Within LAK, a vacancy on an O site in a stack of amorphous Al2O3 with TiN(001) electrodes on both sides (in a-Al2O3, 7.1 Å from the outermost atomic plane of the electrode at interface 1, coordinated by 3 Al, 8.6×10¹³ cm⁻²) (remark: one site in one model; includes a wider rearrangement of the stack; not checked against measurements) is found to have a scavenging reaction energy, this site's O to an inner N site of the electrode with the N pushed interface-ward or into the interface, negative if favorable of 4.90 eV.
Si_Hf-In_Hf in m-HfO2 (charge -1, atom: In with 7 O at 2.08 to 2.39 Å, part of the defect) was studied in r2SCAN ΔSCF (remark: such values missed their lab check, which had only other elements), where its ΔEB(In 3d) relative to In_Hf (q = -1) equals 0.39 eV, its initial-state contribution to the In 3d core-level shift relative to substitutional In on the Hf site in charge state -1 equals 0.38 eV and its In 3d XPS shift due to final-state effects (referenced to indium substituting for hafnium in the -1 charge state) equals 0.01 eV.
Within transition-state theory on r2SCAN+rVV10 with PBEsol's prefactor, a silicon adatom on rhodium (110) (remark: this method missed its lab check on barriers; the slab's magnetism may be an artefact) is found to have a k_hop,2 per path, second-easiest direction (T = 25 °C) of 6.5e-12 s⁻¹, a k_hop,2 per path, second-easiest direction (T = 100 °C) of 3.9e-07 s⁻¹, a k_hop,2 per path, second-easiest direction (T = 250 °C) of 0.11 s⁻¹ and a k_hop,2 per path, second-easiest direction (T = 400 °C) of 110 s⁻¹.
Within DD-r2SCAN, Zn_Al-Ca_Al in sapphire (Al2O3) (lowest formation energy configuration for each q) (remark: the pair may not be bound; not checked against measurements) is found to have a defect relaxation volume in charge state -2 at EF = E_VBM of 19.5 Å3, a relaxation volume ΔV_rel of the -2 charge state, Fermi energy at the conduction band edge of 3.4 Å3, a formation energy shift per percent of tensile biaxial (001) strain, q = -2, at EF = EV of -755 meV/%, a strain sensitivity of the defect formation energy under [100] uniaxial tensile stress, signed minimum over orientations (q = -2, Fermi level at VBM) of -284 meV/% and a maximum strain derivative of the defect formation energy over orientations, uniaxial tension along [100], charge state -2, Fermi level at the VBM of -247 meV/%.
the aqueous oxidation of the Ge-Ge bond of Ge(OH)F2-GeH3 (a cluster model of germanium) by peracetic acid (3 further explicit waters, etchant at 1 mol/L, multistep oxidation) was studied in ωB97M-V/SMD//B3LYP-D4 (remark: this method missed its lab check), where its G(reactant complex) − G(separated reactants) at 25 °C equals 24.5 kJ/mol, its Gibbs energy of the first intermediate relative to the separated reactants (with the bond broken and nothing in its place, 25 °C) equals 35.0 kJ/mol, its G(INT2) − G(separated reactants) at 25 °C (bond cleaved, no new bond in its place) equals 36.0 kJ/mol, its Gibbs energy of the third transition state relative to the separated reactants (Ge-O forms, O-O breaks and 2 H transfers, 25 °C) equals 94.5 kJ/mol and its G(product complex) − G(separated reactants) at 25 °C equals -337.5 kJ/mol.
Within DD-PBE0 on HSE06 geometries, a Cr_Ge center in diamond-cubic Ge (Fd-3m) (at the measured lattice, charge -1, spin 3/2, about C3v symmetry, nucleus: Ge with 4 Ge at 2.43 to 2.45 Å, 6.12 Å from the atom with the most spin, mean of 3 alike) (remark: may be spin-contaminated; sensitive to the k-mesh; the isotropic part lacks core polarization) is found to have an a_iso(⁷³Ge) of -3.84 MHz and a uniaxial part (A∥ − A_iso)/2 of the Ge-73 hyperfine tensor of -0.05 MHz.
cyclo[CCCH2CH2CCCH2CH2](ads) + O(ads) → cyclo[CCCH2CH2CCCH2CH](ads) + OH(ads) on Ir(100) was studied in rev-vdW-DF2 (remark: not checked against measurements), where its ΔrE for separately adsorbed species equals -0.20 eV.
A Zn atom (bonded to 4 O; to 3 O without the defect; 2.52 Å from the defect) at interstitial H (charge +1; as a hydroxyl; nearest metals Zn at 2.3 Å, Zn at 2.5 Å, Ga at 2.7 Å, Ga at 3.0 Å and In at 3.0 Å) in a-InGaZnO4 model prepared by cooling at 270 K/ps was studied in LAK on r2SCAN geometries (remark: such values missed their lab check; a learned potential made the glass), where its ⁶⁷Zn quadrupolar coupling constant C_Q equals 17.8 MHz.
transfer of the cyclo-CCHCHCHCH ligand from the Cu adatom of Cu(cyclo-CCHCHCHCH)* to the Cu(111) surface was studied in rev-vdW-DF2 (remark: this method puts whole depositions too far uphill; an adsorbate's ring lies on the surface, and has nearly left its metal), where its ΔrE for separately adsorbed species equals 0.62 eV.
Within PBEsol on HSE06 geometries, Zr on Al's site next to interstitial H in wurtzite AlN (P63mc) (charge +1, spin 1/2, about Cs symmetry, nucleus: N with 4 Al at 1.90 to 1.92 Å and 1 H at 2.04 Å, 2.04 Å from the atom with the most spin, mean of 2 alike) (remark: this charge is never the stable one) is found to have a ¹⁴N Fermi contact hyperfine constant of 11.0 MHz, a nitrogen-14 anisotropic hyperfine parameter (A∥ − a)/2 of 4.26 MHz, a ¹⁴N nuclear quadrupole coupling constant of 0.38 MHz and a net unpaired spin inside the atomic Voronoi polyhedron of 0.081 electrons.
Within hybrid DFT (HSE06), H at an interstitial site in amorphous In-W-Zn oxide (In:W:Zn = 3:1:2 at. ratio) (structure 4, 155 atoms per cell) (remark: a learned potential made the glass; the activation energy is too high, to judge by measurements on In-Ga-Zn oxides) is found to have a long-range Em from the lowest-energy site in the +1 charge state of 1.57 eV.
Within harmonic transition-state theory on r2SCAN+rVV10//rev-vdW-DF2, the dissociation of adsorbed AlH(CH3)2 into adsorbed Al(CH3)2 and H on CH3-precovered Al/Ni-terminated NiAl(110) (7.5 CH3/nm²) (in-plane cell area 0.94 nm²) (remark: the same calculation in rev-vdW-DF2 missed its lab check on clean surfaces' barriers; the layer has a lower arrangement that the search missed; counts from the reactant's rearranged layer; the top may be too high, as its layer is in a higher form than the reactant's) is found to have a common logarithm of the reaction probability per surface collision from the gas phase at 300 °C, layer blocking not included of 0.0.
loss of a C atom from CC(O)CHC(O)O* to the Pt(111) surface, leaving OC(O)CHCO* + C* was studied in r2SCAN+rVV10//rev-vdW-DF2 (remark: the same calculation in rev-vdW-DF2 missed its lab check), where its ETS − EIS, with the adsorbed reactant as initial state equals 0.75 eV.
Within transition-state theory on r2SCAN+rVV10, the reaction N2H4(g) + H* → N2H3* + H2(g) (exchange with a surface group; the molecule's H atom bonds to the surface group's H atom, and the rest of the molecule stays on the surface) at a surface Ga atom on otherwise clean GaN(11-20) surface (in-plane supercell area of 1.14 nm²) (remark: not checked against measurements) is found to have a log10 of the reaction rate per free site (s⁻¹) from the gas phase at 1 Torr and 700 °C of 3.2, a log10 of the reaction rate per free site (s⁻¹) from the gas phase at 1 Torr and 900 °C of 2.9, a log10 of the reaction rate per free site (s⁻¹) from the gas phase at 1 Torr and 1100 °C of 2.8, a log10(k/s⁻¹) from the adsorbed state at 700 °C of 4.7, a log10(k/s⁻¹) from the adsorbed state at 900 °C of 6.1 and a log10(k/s⁻¹) from the adsorbed state at 1100 °C of 7.1.
Within DFT (r2SCAN), an O atom (bonded to 1 Ga and 3 Zn; 2.88 Å from the defect) at an O vacancy holding one H (charge -1; as H on metal; the missing O was bonded to 1 Ga and 3 Zn; nearest metals Ga at 1.8 Å, Zn at 2.1 Å, Zn at 2.2 Å, Zn at 2.8 Å and Zn at 3.2 Å) in gallium zinc oxide (amorphous, 1 Ga per 2 Zn) (remark: not checked against measurements; a learned potential made the glass; metals trap two of the electrons, and in HSE06 such forms are almost never as stable as charge +1; without the cell's charged background, about 0.2 eV higher per unit of positive charge; with the core hole its sign may differ) is found to have an O 1s binding energy shift in the initial-state approximation, relative to the O mean in the pristine film of 0.81 eV and a defect-induced initial-state shift in the O 1s binding energy of the same atom of 0.06 eV.
The reaction Si-CH3 + HBr → Si-Br + CH4 of one molecule with one Si-CH3 bond in carbon-doped oxide (SiCOH) with one CH3 per Si (amorphous Si22C22O33H66 model) (for one 1.84 Å Si–C bond selected for low transition-state energy, attacked Si coordinated by 3 O and 1 C, leaving C by 3 H and 1 Si, at 111°, 111° and 112° to the breaking bond) was studied in r2SCAN+rVV10 (remark: the glass is a bond-switching model), where its ZPVE contribution to the reactant-complex energy (w.r.t. the infinitely separated molecule and glass) equals 0.05 eV, its ΔE_ZPE at the TS (vs. free gas + empty glass) equals 0.09 eV and its change in zero-point energy on reaction, from the free gas and the empty glass to the reacted glass and the free by-product equals 0.08 eV.
An In atom (bonded to 5 O and 1 H; to 6 O without the defect; 2.28 Å from the defect) at an O vacancy holding two H (charge 0; as two H on metals; the missing O was bonded to 4 In; nearest metals In at 1.7 Å, In at 2.4 Å, In at 2.4 Å, In at 2.8 Å and Zn at 3.7 Å) in indium zinc oxide (amorphous, 2 In per 1 Zn) was studied in HSE06 on r2SCAN geometries (remark: such values missed their lab check, which had only other elements; a learned potential made the glass; includes a lasting rearrangement of the glass), where its ¹¹⁵In NMR quadrupolar coupling parameter C_Q equals 273 MHz.
Within hybrid DFT (HSE06), O_N-B_Si in orthorhombic Si2N2O (Cmc21) (lowest formation energy configuration for each q) (remark: the pair may not be bound; not checked against measurements) is found to have an ε(0/-2) − E_VBM at ΔV/V = -1.5% (hydrostatic) of 5.748 eV, an ε(0/-2) − E_VBM at ΔV/V = +1.5% (hydrostatic) of 5.641 eV, a CTL (0/-2) referenced to the valence band edge, +2% in-plane biaxial strain on (001) of 5.473 eV, a Fermi level above EV at which the stable charge state changes between 0 and -2, at -1% strain under uniaxial stress along [100] of 5.729 eV and a Fermi level above EV at which the stable charge state changes between 0 and -2, at +1% strain under uniaxial stress along [100] of 5.643 eV.
Within hybrid DFT (HSE06), La on Zr's site next to interstitial H in ZrSiO4 (I41/amd) (charge -1, spin 1/2, about C1 symmetry, nucleus: O with 1 Si at 1.61 Å and 2 Zr at 2.20 to 2.22 Å, 2.22 Å from the atom with the most spin) (remark: this charge is never the stable one) is found to have a principal component of A(¹⁷O) with the smallest absolute value of 2.57 MHz, a ¹⁷O HFC principal value Aii (second largest in magnitude) of 7.47 MHz, a principal component of A(¹⁷O) with the largest absolute value of 7.93 MHz and a core-polarization contribution to the ¹⁷O isotropic hyperfine coupling constant of 0.53 MHz.
Within RPBE on rescaled r2SCAN geometries, interstitial N paired with Cu substituting for Al in cubic Al (Fm-3m) (108 atoms in the defect-free supercell) (remark: not checked against measurements; may not be converged with the k-mesh) is found to have an Eb of the most stable configuration found (Eb > 0 for attraction) of 0.006 eV.
Within RPBE on r2SCAN+rVV10 geometries, a short-circuited TiN(111)/Hf0.5Zr0.5O2(001)/TiN(111) capacitor with a polar Pca2_1 film and Ti-terminated electrodes (8 cation planes thick, ordered alloy, rock-salt TiN strained to fit the film, single domain, polarization counted from cubic fluorite, with Ga in place of all the outermost cations and 1/2 O removed for each outermost cation at its top interface, polarized toward the top interface) (remark: not checked against measurements; an interface reacted) is found to have an electric field across the film thickness (negative when opposing the polarisation) of 3.3 MV/cm.
the aqueous reaction Si(OH)2(CH3)(OSiH3) + NH2OH → CH4 + Si(OH)2(ONH2)(OSiH3) (undissociated molecules at 1 mol/L in pure water, no explicit solvent) was studied in ωB97M-V/C-PCM//B3LYP-D4 (remark: checked against only a few measurements), where its free energy of reaction ΔGr (T = 25 °C) equals -91.0 kJ/mol.
The reaction Zr(OiPr)2* + F* + iPrOH(g) → Zr(OiPr)3* + HF(g) at the added Zr atom (originally bonded to 6 F) on β-ZrF4(100) with one ZrF4 adunit (surface area of 1.54 nm² per cell) was studied in RPBE//r2SCAN+rVV10 (remark: not checked against measurements; a state may be metastable), where its reaction energy of the ligand uptake step equals 0.57 eV.
Within hybrid DFT (HSE06), an Ag_Ge center in rutile GeO2 (P42/mnm) (charge -1, spin 1, about D2h symmetry, nucleus: O with 2 Ge at 1.82 Å and 1 Ag at 2.04 Å, 2.04 Å from the atom with the most spin, mean of 2 alike) is found to have an isotropic ¹⁷O hyperfine constant A_iso of -57.9 MHz, a uniaxial hyperfine constant b of the oxygen-17 nucleus (A∥ = a + 2b) of -11.7 MHz, a ¹⁷O NQCC of 8.23 MHz, an EFG asymmetry parameter η of 0.16, a net unpaired spin inside the atomic Voronoi polyhedron of 0.133 electrons and a net s-electron spin within the atom's projector augmented-wave sphere of 0.014 electrons.